Simulation summary

* amorphous InGaZnO4 (cooled at 270 K/ps), O atom (neighbours In at 2.06 Å (which has 5 O), In at 2.06 Å (5 O), In at 2.10 Å (5 O); 3.3 Å from the defect) at an O vacancy (charge 0; the missing O was bonded to 2 In and 1 Ga; nearest metals Ga at 1.6 Å, In at 1.7 Å, In at 2.5 Å, In at 3.5 Å and In at 3.5 Å): LAK with a full core hole on r²SCAN geometries (remark: such values missed their lab check; a learned potential made the glass) defect-induced shift of the same atom's O K-edge onset 0.00 eV, O K-edge XANES centroid shift (same atom, with defect minus without) 0.10 eV